{"compound": "Cu4SiGeTe6", "space_group": "Cm, No. 8", "method": "r2SCAN", "average distance from the Te site to its 4 nearest neighbors [Å]": 2.581}
{"compound": "SrTeO4", "space_group": "P2/c, No. 13", "method": "PBEsol", "average distance from the Te site to its 4 nearest neighbors [Å]": 1.933}